Simulation summary

Q: What does MACE-MPA-0 (machine-learned potential) give for RhCo3 (R-3m)?
A: The shear modulus (Hill average) is 106.1 GPa, the Young's modulus (Hill average) is 271.8 GPa, the elastic constant C11 is 389.7 GPa, the elastic constant C12 is 144.8 GPa, the elastic constant C13 is 105.2 GPa and the elastic constant C33 is 374.0 GPa.